Calculated properties

the reaction Mo(PhEt)2* → Mo(PhEt)* + PhEt* on Mo(321) precovered with 0.6 PhEt per nm² (1.67 nm² cell, PhEt: ethylbenzene) was studied in RPBE//rev-vdW-DF2, where its ΔΔE_TS (covered − clean, each vs. gas phase) equals 0.73 eV. the reaction TaCl5* + Al* → TaCl4* + AlCl* on Al-terminated Al3Ta(110) precovered with 17.2 Al per nm² (1.4 nm² cell) was studied in r2SCAN+rVV10//rev-vdW-DF2 (remark: the same calculation in rev-vdW-DF2 missed its lab check on clean surfaces' barriers), where its ΔΔE_TS (covered − clean, each vs. gas phase) equals 0.84 eV. H transfer to the surface (Si3H8* → SiH3SiHSiH3* + H*) on the Si-terminated TaSi2(10-12) slab with a preadsorbed F layer of 15.7 atoms nm⁻² (supercell area of 1.53 nm²) was studied in optB88-vdW//rev-vdW-DF2 (remark: the same calculation in rev-vdW-DF2 missed its lab check on clean surfaces' barriers; the layer has a lower arrangement that the search missed; the surface itself rearranges; counts from the reactant's rearranged layer; the top may be too high, as its layer is in a higher form than the reactant's; the search may have missed a lower arrangement of the layer; may include a further rebuilding of the surface; it binds differently on the clean surface), where its ΔΔE_TS (covered − clean, each vs. gas phase) equals 1.39 eV. the reaction Ni(CH2CHCH2)(Cp)* → Ni(CH2CHCH)(Cp)* + H* on Ni/Si-terminated NiSi(111) precovered with 3.5 CH3 per nm² (1.16 nm² cell) was studied in r2SCAN+rVV10//rev-vdW-DF2 (remark: the same calculation in rev-vdW-DF2 missed its lab check on clean surfaces' barriers; the layer rearranges into a higher form than its reference, and a lower one may exist; DFT didn't follow the whole path; it binds differently on the clean surface), where its ΔΔE_TS (covered − clean, each vs. gas phase) equals 0.60 eV. Within rev-vdW-DF2, the reaction Ti(N(CH3)2)2Cl2* → Ti(N(CH3)2)2Cl* + Cl* on Si-terminated C54-TiSi2(111) precovered with 8.8 Si per nm² (supercell area of 1.36 nm²) (remark: this method missed its lab check on clean surfaces' barriers; DFT didn't follow the whole path; it binds differently on the clean surface) is found to have a ΔΔE_TS (covered − clean, each vs. gas phase) of 0.57 eV. SiH2I2* → SiH2I* + I* on Co/Si-terminated CoSi(100) with 1.9 (Cp) per nm² already adsorbed (supercell area of 1.56 nm²) was studied in rev-vdW-DF2 (remark: this method missed its lab check on clean surfaces' barriers; the barrier may be too high, as the path starts above the reactants' lowest state; the clean surface's cell may differ in width), where its ΔΔE_TS (covered − clean, each vs. gas phase) equals 0.56 eV. the decomposition of HCHO* to CH2* + O* over Ru(0001) in the presence of coadsorbed cyclopentadienyl (Cp) at 1.9 nm⁻² (supercell area of 1.59 nm²) was studied in optB88-vdW//rev-vdW-DF2 (remark: the same calculation in rev-vdW-DF2 missed its lab check on clean surfaces' barriers; the clean surface's cell may differ in width), where its ΔΔE_TS (covered − clean, each vs. gas phase) equals 0.04 eV. Within RPBE//rev-vdW-DF2, the reaction C2H2* → CHC* + H* on Ru/Si-terminated CsCl-type RuSi(110) precovered with 9.3 SiCl per nm² (0.97 nm² cell) (remark: the layer has a lower arrangement that the search missed; the surface itself rearranges; the layer rearranges into a lower form than its reference; the top lies below the separated reactants or products) is found to have a ΔΔE_TS (covered − clean, each vs. gas phase) of 0.67 eV. Within RPBE//rev-vdW-DF2, the reaction Co(CO)3(NO)* → Co(CO)2(NO)* + CO* on Si-terminated CoSi2(111) precovered with 3.6 CO per nm² (supercell area of 1.12 nm²) (remark: it binds differently on the clean surface; the clean surface's value is doubtful) is found to have a ΔΔE_TS (covered − clean, each vs. gas phase) of 0.30 eV. Within RPBE//rev-vdW-DF2, the WBr5* + H* → WBr4* + HBr* step on Si-terminated WSi2(112) (tetragonal phase) at 7.2 nm⁻² H precoverage (supercell area of 1.24 nm²) (remark: the barrier may be too high, as the path starts above the reactants' lowest state; the layer rearranges into a higher form than its reference, and a lower one may exist) is found to have a ΔΔE_TS (covered − clean, each vs. gas phase) of 2.30 eV. the SiH4* + Br* → SiH3* + HBr* step on Si-terminated MoSi2(112) (tetragonal phase) at 6.5 nm⁻² Br precoverage (supercell area of 1.24 nm²) was studied in rev-vdW-DF2 (remark: this method missed its lab check on clean surfaces' barriers; the layer has a lower arrangement that the search missed; the surface itself rearranges; the layer rearranges into a higher form than its reference, and a lower one may exist), where its ΔΔE_TS (covered − clean, each vs. gas phase) equals 1.29 eV. the reaction Rh(EtCp)(cod)* → Rh(EtCp)* + cod* on Rh(111) precovered with 5.7 NH per nm² (1.57 nm² cell, cod: 1,5-cyclooctadiene) was studied in RPBE//rev-vdW-DF2 (remark: the barrier may be too high, as the path starts above the reactants' lowest state; DFT didn't follow the whole path; it binds differently on the clean surface; the clean surface's value is doubtful), where its ΔΔE_TS (covered − clean, each vs. gas phase) equals 1.38 eV.